formula  case  functional  lowest Hirshfeld spin population on one tert-butylamido ligand  highest Hirshfeld spin population on one tert-butylamido ligand
gaseous In(NH2)(NHtBu)2⁺  doublet, cation of: amidobis(tert-butylamido)indium  ωB97X-D3(BJ)  0.00  0.97